Simulation summary

α-SnO (space group No. 129), Ag interstitial (Ag_i) by HSE06 -> nearest-neighbour distance dNN of Ag (neighbour: Sn), charge +1 2.55 Å